DFT results

ScNiSb (space group No. 216) (on the lattice of ScPdSb) was studied in DFT-PBEsol, where its total magnetic moment per atom equals 0.0 μB/atom.
Within HSE03, TiVCN (space group No. 156) is found to have a total magnetic moment per atom of 0.4 μB/atom.
Within DFT-r2SCAN, Fe3Ag (space group No. 221) is found to have a total magnetic moment per atom of 2.1 μB/atom.
Within revPBE+SOC, B2 NiZn (on the lattice of NiAl) is found to have a total magnetic moment per atom of 0.0 μB/atom.
Within DFT-PBE, AlCoCu2 (space group No. 99) is found to have a total magnetic moment per atom of 0.0 μB/atom.
Within WC, ZrNiGe (space group No. 216) (on the lattice of TiNiGe) is found to have a total magnetic moment per atom of 0.0 μB/atom.
IrSn (space group No. 194) (on the lattice of AuSn) was studied in revPBE, where its total magnetic moment per atom equals 0.0 μB/atom.
β-NiGa (on the lattice of NiAl) was studied in DFT-PBEsol, where its total magnetic moment per atom equals 0.0 μB/atom.
Within DFT (LDA), B2 TiFe (on the lattice of TiRu) is found to have a total magnetic moment per atom of 0.0 μB/atom.
Within DFT-PBEsol, AgRh (space group No. 123) (remark: doubtful) is found to have a total magnetic moment per atom of 0.3 μB/atom.
Within DFT-PBEsol, WRhCo2 (space group P4/mmm) (on the lattice of TaRhCo2) is found to have a total magnetic moment per atom of 0.2 μB/atom.
rhombohedral double perovskite Ba2LaIrO6 (on the lattice of Ba2LaTaO6) was studied in DFT-PBE, where its total magnetic moment per atom equals 0.2 μB/atom.
Within DFT-PBEsol, A15 V3Ge (on the lattice of V3Si) is found to have a total magnetic moment per atom of 0.0 μB/atom.
RuGe2 (space group No. 139) was studied in DFT-PBEsol, where its total magnetic moment per atom equals 0.1 μB/atom.
cubic VFeSb (on the lattice of NbFeSb) was studied in WC, where its total magnetic moment per atom equals 0.0 μB/atom.
VZrCSi (space group P4/mmm) (on the lattice of HfZrCSi) was studied in LDA (VWN), where its total magnetic moment per atom equals 0.0 μB/atom.
Ni3Ge (space group No. 221) (on the lattice of Ni3Sn) was studied in DFT-PBEsol, where its total magnetic moment per atom equals 0.0 μB/atom.
VZr2CN2 (space group No. 107) (on the lattice of HfZr2CN2) was studied in DFT-PBEsol, where its total magnetic moment per atom equals 0.2 μB/atom.
VH2 (space group No. 225) (on the lattice of NbH2) was studied in DFT-r2SCAN, where its total magnetic moment per atom equals 0.6 μB/atom.
IrAu (space group P-6m2) was studied in DFT-PBEsol, where its total magnetic moment per atom equals 0.2 μB/atom.
VSe (space group No. 194) was studied in DFT-PBEsol (remark: not the ground state), where its total magnetic moment per atom equals 1.0 μB/atom.